Calculated properties

We ran HSE06@PBE on rorisite (CaFCl) and found that its calculated energy gap is 7.40 eV. We ran rSCAN on NbTi3O8 in P2/m, No. 10 ((010) biaxial strain, ε = +2%) and found that its calculated energy gap is 0.00 eV. When Au5HI4 in I4/mmm, No. 139 is calculated with rVV10, the calculated energy gap is 0.00 eV. We ran SCAN on Ge5Sn in I-4m2, No. 119 and found that its calculated energy gap is 0.00 eV. When HfSiO4 in Cmmm is calculated with DFT-PBE, the calculated energy gap is 1.81 eV. Measurements on HfSiO4 (amorphous) find a band gap of 6.0 eV. We ran DFT-PBEsol on Hf3SiO8 in Immm, No. 71 (under uniaxial strain of -0.8% in the [010] direction) and found that its calculated energy gap is 2.75 eV. When MgPbS2 in P-4m2 is calculated with DFT (LDA), the calculated energy gap is 0.73 eV. We ran DFT (r2SCAN) on VSnTe4 in P-3m1 and found that its calculated energy gap is 0.00 eV.